1. solid hydrogen peroxide (HO) [P41212], +1.6% biaxial strain in the (110) plane: HSE06+D3 lowest optical phonon frequency at Γ (imaginary shown as negative) 86.75 cm-1
2. Ba2ZnO2Cl2 [C2/m, #12]: r2SCAN+D3(BJ)-ATM conduction-band effective mass 0.47 m0
3. AuCu3Li4 [P4/mmm]: DFT (r2SCAN) D(E) averaged from about 0.2 eV below to about 0.2 eV above EF 0.272 states/eV per atom
4. Ag2Cu [P6_3/mmc, #194], constrained to the Pt2Cu lattice: AM05 D(E) averaged from about 0.2 eV below to about 0.2 eV above EF 0.260 states/eV per atom
5. CaIrGaAl [R3m, #160]: DFT (PBEsol) bulk elastic modulus 75 GPa
6. Pb5SSe4 [R3m], on the lattice of Hg5SSe4: HISS calculated electronic band gap 0.44 eV
7. IrIn6 [P4/mmm, #123], (110) in-plane biaxial strain of +3%, no out-of-plane cell relaxation: DFT (PBEsol) D(E) averaged from about 0.2 eV below to about 0.2 eV above EF 0.493 states/eV per atom, average in-plane stress (tensile positive) 3.212 GPa
8. rock-salt ScSe [Fm-3m], -1% biaxial strain in the (001) plane: hybrid DFT (HSE06) D(E) averaged from about 0.2 eV below to about 0.2 eV above EF 0.469 states/eV per atom, average electron speed at the Fermi level 8.461 10⁵ m/s, total energy per atom referenced to zero strain 3.073 meV per atom, average in-plane stress (tensile positive) -2.534 GPa